According to RPBE, Pb_1 on Rh(110) (remark: the same calculation in r2SCAN+rVV10 missed its lab check on barriers) has a ΔE_hop, easy direction of 0.289 eV, a ΔE_hop, second easiest direction of 0.904 eV and an exchange-mechanism migration barrier of the adatom at the surface of 0.902 eV.